First-principles data

According to r²SCAN, neutral antisite copper on the magnesium sublattice (CuMg) in ZnCuAgY3Mg3 (space group #174) (supercell of 27 atoms) has a mean outward shift of the defect site's first shell of neighbours of -0.071 Å and a largest shift of a host atom of 0.161 Å. According to r²SCAN, a neutral nitrogen-site vacancy (VN) (site 5 of 7) in Al2InSc4N7 (space group #8) (supercell of 42 atoms) has a mean outward shift of the defect site's first shell of neighbours of 0.052 Å and a largest shift of a host atom of 0.208 Å. According to r²SCAN, a neutral La vacancy (site 2 of 4) in La9AlSn2 (space group P4/mmm) (24-atom cell) has a mean outward shift of the defect site's first shell of neighbours of -0.038 Å and a largest shift of a host atom of 0.189 Å. At the r²SCAN level, neutral antisite hafnium on the titanium sublattice (HfTi) in In3Ti2Hf3 (space group #193) (supercell of 32 atoms) shows a mean outward shift of the defect site's first shell of neighbours of 0.051 Å and a largest shift of a host atom of 0.054 Å. According to r²SCAN, neutral antisite silver on the gold sublattice (AgAu) (next to 8 Ag and 4 Au) in Ag2Au3 (space group #139) (supercell of 25 atoms) has a mean outward shift of the defect site's first shell of neighbours of -0.001 Å and a largest shift of a host atom of 0.011 Å. At the r²SCAN level, neutral antisite iridium on the indium sublattice (IrIn) in In4RhIr3 (space group #139) (supercell of 32 atoms) shows a mean outward shift of the defect site's first shell of neighbours of -0.029 Å and a largest shift of a host atom of 0.087 Å. According to r²SCAN, neutral antisite vanadium on the germanium sublattice in VTi2Si2Ge (space group #65) (supercell of 36 atoms) has a mean outward shift of the defect site's first shell of neighbours of -0.042 Å and a largest shift of a host atom of 0.206 Å. At the r²SCAN level, a neutral zinc-site vacancy (VZn) in ZnCo2Y (space group #160) (supercell of 32 atoms) shows a mean outward shift of the defect site's first shell of neighbours of -0.030 Å and a largest shift of a host atom of 0.115 Å.